Crystal & Space group & Method & Volume [Å³ per atom] \\
\hline
BaCaBiH & P-6m2 & DFT (LDA) & 27 \\